Computed values

At the HSE06 hybrid DFT level, CaFeOSe (space group P21) shows a mean atomic volume of 19.2 Å3/atom.

According to HISS, PtAu₅ (space group Cmmm, orthorhombic) (-3.6% biaxial strain in the (100) plane) has a calculated energy gap of 0.00 eV.

According to PET-OMat-S (machine-learned potential), ordered Mg₀.₂Cd₀.₈Se₀.₄Te₀.₆ (space group R3m, rhombohedral) has a mean atomic volume of 33.3 Å3/atom.

According to r2SCAN meta-GGA, PdLiIn₂ (space group Fm-3m, cubic) has a DOS near E_F (about ±0.2 eV) of 0.250 states/eV per atom, a mean magnitude of the group velocity on the Fermi surface of 11.13 10⁵ m/s, a Drude ħω_p (rms average over x, y and z) of 7.012 eV and a bulk resistivity × MFP, directional mean of 12.21 10⁻¹⁶ Ω m².

At the BEEF-vdW level, Bi3O4Br (space group P4/mmm) shows a conduction-band effective mass of 0.28 mₑ.

At the rVV10 level, PbGe5P6 (space group Cm) shows a mean atomic volume of 23.8 Å3/atom.

According to HSE06 hybrid DFT, ZrAgGa (space group P-6m2, hexagonal) (on the lattice of ZrAgAl) has a DOS near E_F (about ±0.2 eV) of 0.454 states/eV per atom and a mean magnitude of the group velocity on the Fermi surface of 5.069 10⁵ m/s.

According to GGA-PBEsol, ordered Sc₀.₂₅In₀.₂₅Al₀.₅N (space group R-3m, rhombohedral) (-1.2% biaxial strain in the (0001) plane) has a ΔE vs. the undeformed cell of 5.229 meV/atom and a ⟨σ_∥⟩ (tension positive) of -6.780 GPa.

According to DFT-LDA, Mg₂YAg (space group F-43m, cubic) has a DOS near E_F (about ±0.2 eV) of 0.574 states/eV per atom, a mean magnitude of the group velocity on the Fermi surface of 3.980 10⁵ m/s, a shear modulus (VRH average) of 27.43 GPa, an isotropic Young's modulus in the Voigt–Reuss–Hill (VRH) scheme of 71.81 GPa, an elastic modulus C11 of 82.03 GPa and an elastic modulus C12 of 52.92 GPa.

According to r2SCAN meta-GGA, AlPS₂Se₂ (space group C2, monoclinic) has a lowest zone-centre optic mode frequency (negative when imaginary) of 65.57 1/cm, an orientation-averaged phonon thermal conductivity at room temperature of 5.103 W m⁻¹ K⁻¹ and a Tr(κ_L)/3 at room temperature with zero isotopic mass variance of 5.228 W m⁻¹ K⁻¹.

At the GGA-PBEsol level, RbNbS₃ (space group Amm2, orthorhombic) shows a calculated energy gap of 0.00 eV.

According to HSE06 hybrid DFT, ordered BaSe₀.₇₅Te₀.₂₅ (space group Pmmm, orthorhombic) has a heat of formation of -2.22 eV per atom.

According to GGA-PBEsol, Pb₂HgSn₃Se₆ (space group C2/m, monoclinic) (-3% uniaxial strain along [010], other dimensions held) has a lowest zone-centre optic mode frequency (negative when imaginary) of 27.51 1/cm.

According to vdW-DF-cx, CaAg₂Ga (space group R-3m, rhombohedral) (remark: doubtful: it relaxed to a cell whose proportions differ from the given one's by over 8%; without LO-TO splitting) has a highest-frequency Γ mode without LO–TO splitting of 234 1/cm.

According to r2SCAN0, K2RbErI6 (space group R3) has a calculated energy gap of 5.64 eV.

According to GGA-PBEsol, cadmium carbodiimide (CdCN₂) (space group R-3m, rhombohedral) (+1.6% biaxial strain in the (11-20) plane, other dimensions held) has a ΔE vs. the undeformed cell of 5.305 meV/atom and a ⟨σ_∥⟩ (tension positive) of 4.064 GPa.